Computed values

Compound & System & Theory & Remark & Result \\
\hline
clean (110) surface of molybdenum & (cyclopentadienyl)trimethoxohafnium adsorbed, at a gas pressure of 10 Pa, in a 1.12 nm² simulation cell & transition-state theory on optB88-vdW//r2SCAN+rVV10 & not checked against measurements & common logarithm of the fraction of sites occupied by the intact molecule at equilibrium at 250 °C, disregarding reactions 0.0 \\
bare Ru(0001) & trichloro(propyl)silane adsorbed, 1.01 nm² cell, gas at 10 Pa & transition-state theory on optB88-vdW//r2SCAN+rVV10 & not checked against measurements & common logarithm of the fraction of sites occupied by the intact molecule at equilibrium at 250 °C, disregarding reactions -5.3 \\
clean (111) surface of copper & MoO2Cl2 adsorbed on a full inhibitor layer of ethanol (bound by EtOH → C2H5O* + ½ H2; 4.7 per nm²), at a gas pressure of 10 Pa, in a 1.48 nm² simulation cell & transition-state theory on optB88-vdW//r2SCAN+rVV10 & not checked against measurements; the inhibitors move aside, over an unknown barrier; with estimated vibrations & common logarithm of the fraction of sites occupied by the intact molecule at equilibrium at 400 °C, disregarding reactions -2.0 \\
amorphous SiO2 with 4.1 OH per nm² & tricarbonyl(trimethylenemethane)ruthenium adsorbed on a full inhibitor layer of methanesulfonic acid (bound by MeSO3H + OH* → CH3SO3* + H2O; 3.4 per nm²), less one molecule per cell,, 1.45 nm² cell, gas at 10 Pa & transition-state theory on ωB97M-V//r2SCAN+rVV10 & not checked against measurements; one patch of a glass that a learned potential made; the slab has a lower form; with estimated vibrations & common logarithm of the fraction of sites occupied by the intact molecule at equilibrium at 250 °C, disregarding reactions -6.2 \\
amorphous TiO2 surface with an OH density of 4.1 nm⁻² & HfCl4 adsorbed on a full inhibitor layer of acetylacetone (enol) (bound by Hacac + OH* → C5H7O2* + H2O; 2.0 per nm²), at a gas pressure of 10 Pa, in a 1.46 nm² simulation cell & transition-state theory on optB88-vdW//r2SCAN+rVV10 & not checked against measurements; one patch of a glass that a learned potential made; with estimated vibrations & common logarithm of the fraction of sites occupied by the intact molecule at equilibrium at 250 °C, disregarding reactions 0.0 \\
clean (110) surface of tungsten & tetrakis(dimethylamido)hafnium adsorbed on a full inhibitor layer of 1,2,4-triazole (bound by triazole → C2H3N3*; 2.7 per nm²), at a gas pressure of 10 Pa, in a 1.48 nm² simulation cell & transition-state theory on optB88-vdW//r2SCAN+rVV10 & not checked against measurements; with estimated vibrations & common logarithm of the fraction of sites occupied by the intact molecule at equilibrium at 250 °C, disregarding reactions -4.3 \\
amorphous MoO3, OH coverage 4.1 nm⁻² (native MoOx model) & HfCl4 adsorbed on a full inhibitor layer of 3-hexyne (bound by hexyne + H* → C6H11*; 2.7 per nm²), at a gas pressure of 10 Pa, in a 1.46 nm² simulation cell & transition-state theory on optB88-vdW//r2SCAN+rVV10 & not checked against measurements; one patch of a glass that a learned potential made; with estimated vibrations & common logarithm of the fraction of sites occupied by the intact molecule at equilibrium at 250 °C, disregarding reactions -3.7 \\
H-terminated Ge(100)-(2×1), one H per surface dimer atom & SiH2Cl2 adsorbed, at a gas pressure of 10 Pa, in a 1.28 nm² simulation cell & transition-state theory on HSE06-D3(BJ)//r2SCAN+rVV10 & not checked against measurements & common logarithm of the fraction of sites occupied by the intact molecule at equilibrium at 250 °C, disregarding reactions -8.1 \\